{"compound": "NaAlSi", "space_group": "P4/nmm", "system": "(100) surface, 6.2 Å film", "method": "LDA", "work function [eV]": 3.9}